First-principles data

| Crystal | Symmetry | Method | Remark | Highest optical phonon frequency at Γ [1/cm] |
|---|---|---|---|---|
| Mn2Fe3Pt2Ni3 | P4mm | PBEsol | not the ground state; without LO-TO splitting | 291 |
| Ta5W6Mo | Immm | SevenNet-0 (machine-learned potential) | without LO-TO splitting | 171 |
| La5Ga2 | C2/c | PBEsol | without LO-TO splitting | 149 |
| Sc5Co4Sn | P4/mmm | r2SCAN | doubtful: it relaxed to a cell whose proportions differ from the given one's by over 8%; without LO-TO splitting | 302 |
| Ca2Pd3 | No. 127 | MACE-MPA-0 (machine-learned potential) | without LO-TO splitting | 232 |
| SrTiSn3 | No. 194 | PBEsol | without LO-TO splitting | 252 |
| ZrPt7Si2 | No. 139 | PBEsol | without LO-TO splitting | 415 |
| CaPd2Sn | No. 59 | PBEsol | without LO-TO splitting | 210 |